Calculated properties

| Formula | System | Theory | Remark | Result |
|---|---|---|---|---|
| an adlayer of AlCl on Al/Rh-terminated RhAl(110) | 1.01 nm² cell | rev-vdW-DF2 | not checked against measurements | ΔE$_{ads}$ per adsorbate (mean, 7.9 nm^-2, negative = exothermic) -2.83 eV; ΔE$_{ads}$ per adsorbate (mean, 8.9 nm^-2, negative = exothermic) -2.69 eV |
| gas-phase ion-pair formation e⁻ + PN → P⁻ + N⁺ + e⁻ | parent molecule: phosphorus mononitride | ωB97M-V//ωB97X-D3(BJ) | not checked against measurements | thermochemical threshold at 0 K 20.03 eV |